With DFT-r2SCAN, we obtain for sphalerite ZnSe (+3.38% shear strain between [110] and [001]) an energy relative to the unstrained cell of 3.368 meV/atom and a shear stress of 1.417 GPa.
With MACE-MPA-0 (machine-learned potential), we obtain for orthorhombic Co4HfNbSi4 (space group Cmmm, #65) (+2.4% uniaxial strain along [100]) an energy relative to the unstrained cell of 5.771 meV/atom and a uniaxial stress, positive in tension of 5.613 GPa.
Calculations on rhombohedral Sb4Se3 (space group R-3m, #166) (-1% uniaxial strain along [1-100]) with r²SCAN+D3(BJ) yield an energy relative to the unstrained cell of 0.530 meV/atom and a uniaxial stress, positive in tension of -0.601 GPa.
Calculations on trigonal ordered MgS0.5Te0.5 (space group P3m1, #156) (-3% uniaxial strain along [0001], other dimensions held) with vdW-DF3-opt2 yield an energy relative to the unstrained cell of 5.449 meV/atom and a uniaxial stress, positive in tension of -2.079 GPa.
Calculations on trigonal In5GaP5As (space group P3m1, #156) (+1% biaxial strain in the (11-20) plane) with r²SCAN+SOC yield an energy relative to the unstrained cell of 2.136 meV/atom and a mean in-plane stress, positive in tension of 1.350 GPa.
Calculations on Sc3As2S (space group Immm) (-1% biaxial strain in the (100) plane) with DFT-HSE06 yield an energy relative to the unstrained cell of 2.479 meV/atom and a mean in-plane stress, positive in tension of -2.093 GPa.
Calculations on tetragonal Au4Si (space group I-42m, #121) (-4.5% uniaxial strain along [110]) with PET-OMat-S (machine-learned potential) yield an energy relative to the unstrained cell of 4.045 meV/atom and a uniaxial stress, positive in tension of -1.795 GPa.
Calculations on orthorhombic InGaAl2N4 (space group Amm2, #38) (-1% biaxial strain in the (001) plane) with MACE-MPA-0 (machine-learned potential) yield an energy relative to the unstrained cell of 1.699 meV/atom and a mean in-plane stress, positive in tension of -2.259 GPa.
With r²SCAN+D4, we obtain for orthorhombic In2O3 (space group Pbcn, #60) (+0.75% uniaxial strain along [010]) an energy relative to the unstrained cell of 0.466 meV/atom and a uniaxial stress, positive in tension of 1.635 GPa.
With CHGNet 0.3.0 (machine-learned potential), we obtain for trigonal AlBN2 (space group P3m1, #156) (+6.75% shear strain between [11-20] and [1-100]) an energy relative to the unstrained cell of -22.28 meV/atom and a shear stress of -7.410 GPa.
Calculations on rhombohedral Mg2Pb2SnS5 (space group R3m, #160) (-1.2% uniaxial strain along [0001]) with MACE-MPA-0 (machine-learned potential) yield an energy relative to the unstrained cell of 0.727 meV/atom and a uniaxial stress, positive in tension of -0.830 GPa.
Calculations on orthorhombic Mg2Cd3S4Se (space group Imm2, #44) (+0.75% biaxial strain in the (001) plane) with r²SCAN-L yield an energy relative to the unstrained cell of 0.356 meV/atom and a mean in-plane stress, positive in tension of 0.322 GPa.